DFT results

DD-PBE0 on HSE06 geometries gives C on Si's site next to interstitial C in diamond cubic Si [Fd-3m] (charge -1, spin 1/2, about C2v symmetry, nucleus: Si with 4 Si at 2.35 to 2.36 Å, 9.24 Å from the atom with the most spin, mean of 4 alike) a net spin on the atom (in its Voronoi cell) of 0.002 electrons.
r²SCAN+rVV10 gives HCl adsorbed on fluorinated wurtzite ZnO(10-10), with 11.9 F per nm² (coverage 0.75 per nm², intact) (remark: the surface is metastable, as it has a lower form; at best metastable, as a reacted form is lower in r2SCAN+rVV10) a net Bader charge on the adsorbate of 0.01 e and a vacuum level shift on adsorption of -0.05 eV.
LAK on r²SCAN geometries gives an H atom (of a hydroxyl; nearest O at 1.006 and 1.50 Å; its O has Ga at 1.85 Å (which has 4 O), Ga at 2.01 Å (6 O)) at interstitial H (charge -1; as a hydroxyl; nearest metals Ga at 2.2 Å, Ga at 2.5 Å, Ga at 2.7 Å, Zn at 2.8 Å and In at 3.0 Å) in InGaZnO4 (amorphous) (remark: such values missed their lab check, which had only other elements; a learned potential made the glass; metals trap two of the electrons, and in HSE06 such forms are almost never as stable as charge +1; includes a lasting rearrangement of the glass) a quadrupole coupling C_Q of ²H of 0.172 MHz and a field-gradient asymmetry η of 0.10.
BEEF-vdW on rev-vdW-DF2 geometries gives an ordered monolayer of the carboxylic acid C19H38O2 (R-COOH → RCOO* + ½ H2, R = octadecyl) on bare Mo(110) (3.58 molecules per nm², 1 per cell) (remark: not checked against measurements; a carboxylate has bent over, and binds through its carbon too) a reaction energy per molecule (from the uncoated surface and the gas, negative if favourable) of -2.98 eV.
scalar-relativistic CCSD(T) gives the Al–Kr pair (neutral atoms, isolated) (ΔE = E_pair − ΣE_atom, lowest electronic state identified) (remark: not checked against measurements) an interaction energy (0.7 Å apart) of 333.1 eV, an interaction energy (0.8 Å apart) of 210.5 eV, an interaction energy (0.9 Å apart) of 140.9 eV, an interaction energy (1 Å apart) of 98.04 eV, an interaction energy (1.1 Å apart) of 69.14 eV and an interaction energy (1.2 Å apart) of 48.59 eV.
r²SCAN+rVV10 gives OH-terminated α-cristobalite SiO2(101) (4.9 single Si-OH per nm²) after uptake of 3.7 HCl per nm² (1.63 nm² supercell) a mean Bader charge before the modification (surface O bonded to 2 H of the added atoms) of -1.46 e and a mean Bader charge after the modification (surface O bonded to 2 H of the added atoms) of -1.25 e.
r²SCAN+rVV10 gives polar orthorhombic (Pca21) ZrO2 with Sc on 3.12% of the cation sites and F on 1.56% of the anion sites (stress-free, one quasi-random Zr31ScO63F cell, uniform polarization reversal with the polar and spacer layers swapping roles) (remark: not checked against measurements; another path to the same state is lower) a switching barrier of 111.5 meV per formula unit.
HSE06 on r²SCAN geometries gives a Ga atom (bonded to 4 O at 1.81 to 1.89 Å) (the higher in coupling of 2 such) in amorphous indium gallium zinc oxide with an atomic ratio of In:Ga:Zn = 1:4:1 (quenched sample no. 2, free of defects) (remark: such values missed their lab check; a learned potential made the glass) a quadrupole coupling C_Q of ⁷¹Ga of 13.8 MHz.
transition-state theory on r²SCAN+rVV10 gives tetrakis(dimethylamido)hafnium adsorbed on a full inhibitor layer of aniline (bound by aniline + OH* → C6H6N* + H2O; 4.2 per nm²), less one molecule per cell, on a-HfO2 (6.7 OH/nm²) (in-plane cell area 1.19 nm², pressure of the gas 10 Pa) (remark: not checked against measurements; one patch of a glass that a learned potential made; with estimated vibrations) a log10 of the equilibrium fractional coverage by the intact molecule, ignoring reactions (250 °C) of -7.1.
transition-state theory on optB88-vdW//r²SCAN+rVV10 predicts that tetrakis(tert-butoxo)hafnium adsorbed on a full inhibitor layer of acetic acid (bound by AcOH → C2H3O2* + ½ H2; 7.6 per nm²), less one molecule per cell, on clean Ru(0001) surface (surface cell area 1.57 nm²) (remark: not checked against measurements; with estimated vibrations) has a log10 of the rate constant of molecular desorption in s⁻¹ (150 °C) of 10.2 and a log10 of the rate constant of molecular desorption in s⁻¹ (250 °C) of 12.2.
CCSD(T)//ωB97X-D3(BJ) gives the dissociative attachment process e + SeOBr2 → O⁻ + SeBr2 in the gas phase (remark: not checked against measurements) a thermochemical threshold energy at 0 K of 2.15 eV.
HSE06 on r²SCAN geometries predicts that an In atom (bonded to 5 O at 2.01 to 2.30 Å) in amorphous indium gallium zinc oxide with an atomic ratio of In:Ga:Zn = 10:1:1 (quenched sample no. 3, free of defects) (remark: such values missed their lab check, which had only other elements; a learned potential made the glass) has a quadrupole coupling C_Q of ¹¹⁵In of -356 MHz.
ωB97M-V/C-PCM//B3LYP-D4 with no outer waters predicts that [Cr(H2O)6]³⁺(aq) + C2H7NO(aq) ⇌ [Cr(C2H7NO)(H2O)5]³⁺(aq) + H2O (ligand, in any protonation state: ethanolamine) (remark: the same calculation in ωB97M-V/SMD missed its lab check) has a log10 of the binding constant at 25 °C of 16.5.
PBEsol predicts that wurtzite ZnO with 33.3% Mg on the cation sublattice ((0001) film, +3% biaxial strain, Zn32Mg16O48 SQS cell, homogeneous polarization switching via the h-BN-like structure) (remark: the same calculation in r2SCAN+rVV10 missed its lab check; real films switch at far lower fields) has an intrinsic coercive field from the path's steepest slope (forward) of 9.7 MV/cm and an intrinsic coercive field from the path's steepest slope (backward) of 9.7 MV/cm.
ωB97M-V//ωB97X-D3(BJ) predicts that gaseous ZrHF3 (name: trifluorohydridozirconium) has a Zr 4d share of the extra electron's orbital in the relaxed anion of 70 %, a Zr 5s share of the extra electron's orbital in the relaxed anion of 19 %, a F 2p share of the extra electron's orbital in the relaxed anion of 5 %, a share of the extra electron's orbital in the relaxed anion that lies outside the free atoms' occupied shells of 4 % and a root-mean-square radius of the extra electron's orbital in the relaxed anion of 1.7 Å.
r²SCAN+rVV10 gives a free-standing (110) slab of tetragonal (P42/nmc) Hf0.5Zr0.5O2 with 6 cation layers (indexing cell 3.6 × 3.6 × 5.2 Å, alternate-plane Hf/Zr order, substitution per face: 1 NH for O per 26 Å²) (remark: not checked against measurements; it may have no barrier to the lower form; sensitive to the arrangement of H; only metastable; the k-mesh can miss a band edge) an ionisation energy (mean of both faces) of 5.79 eV, an electron affinity (mean of both faces) of 2.67 eV and a computed band gap (counting any surface states) of 3.1 eV.
PBE0-D3(BJ) predicts that the gas-phase reaction Si(NEtMe)4 + HF → SiF(NEtMe)3 + HNEtMe (remark: not checked against measurements) has a reaction enthalpy at 298 K of -87.3 kJ/mol and a reaction entropy at 298 K and 1 bar of 50 J/(mol K).
detailed balance with unit sticking on rev-vdW-DF2 predicts that MoCl4 adsorbed on Si-terminated t-MoSi2(112) (remark: this method missed its lab check on binding energies) has a log10 of the desorption rate constant in s⁻¹ (200 °C) of -10.2, a log10 of the desorption rate constant in s⁻¹ (300 °C) of -5.4 and a log10 of the desorption rate constant in s⁻¹ (400 °C) of -2.0.
r2SCAN predicts that an O atom (bonded to 2 In and 3 Zn; 2.93 Å from the defect) at an O vacancy holding two H (charge +2; as one H on metal and a hydroxyl; the missing O was bonded to 3 In and 1 Zn; nearest metals In at 2.0 Å, In at 2.5 Å, In at 2.6 Å, Zn at 2.6 Å and In at 3.6 Å) in amorphous In-Ga-Zn oxide (In:Ga:Zn = 5:1:3) (remark: not checked against measurements; a learned potential made the glass; without the cell's charged background, about 0.2 eV higher per unit of positive charge; with the core hole its sign may differ) has an initial-state O 1s binding-energy shift (relative to its element's mean in the defect-free film) of 0.18 eV and an initial-state O 1s binding-energy shift (relative to the same atom without the defect) of 0.41 eV.
harmonic transition-state theory on rev-vdW-DF2 gives the surface reaction NH3_ads + Cl_ads → NH2_ads + HCl_ads on Si-terminated CoSi2(111) (remark: this method missed its lab check on barriers) a log10 of the backward rate constant in s⁻¹ (300 °C, per site at unit coverages) of 9.7.
RPBE//rev-vdW-DF2 predicts that the reaction SiCl2(CH3)2* → SiCl(CH3)2* + Cl* on Cu(111) (remark: not checked against measurements) has a reaction energy (each species adsorbed separately) of 0.26 eV.
ωB97M-V//PBE0-D3(BJ) gives the gas-phase reaction RuI3 → RuI2 + I (remark: not checked against measurements; spin-orbit coupling is treated only roughly) a bond dissociation enthalpy at 298 K of 132.9 kJ/mol, a Gibbs energy of reaction at 298 K and 1 bar of 101 kJ/mol, a Gibbs energy of reaction at 500 K and 1 bar of 78 kJ/mol and a Gibbs energy of reaction at 700 K and 1 bar of 55 kJ/mol.